{"compound": "tetrataenite (NiFe)", "system": "(110) surface, 8.8 Å slab", "method": "GGA-PBE", "D(E) averaged from about 0.2 eV below to about 0.2 eV above E_F [states/eV per atom]": 0.853, "electron spin polarization in an energy window around E_F [%]": -57.61, "maximum spin magnetic moment on a single atom [μB]": 2.917}